DFT results

LDA run on ordered NiGe₀.₅Si₀.₅ in No. 11, ε_biax = +2% in the (001) plane, all other strains zero finished: DOS within ~0.4 eV of EF = 0.283 states/eV per atom, strain energy Es = 12.52 meV atom⁻¹, average of the two in-plane principal stresses (tension taken as positive) = 7.885 GPa
GGA-PBEsol run on HfO2 in P42/nmc, -1% biaxial strain in the (110) plane (remark: without LO-TO splitting) finished: highest-frequency Γ mode without LO–TO splitting = 681 cm^-1 [measured: unstrained HfO2 (monoclinic, P21/c): highest zone-centre phonon = 774 cm⁻¹ (highest Raman-active mode, Raman spectroscopy)]